{"formula": "Cu2BeSiSe4", "sg": "I-4", "xc": "HSE06 hybrid DFT", "theoretical least direct gap [eV]": 2.44, "density [g/cm³]": 5.02, "energy above competing phases [meV/atom]": -15}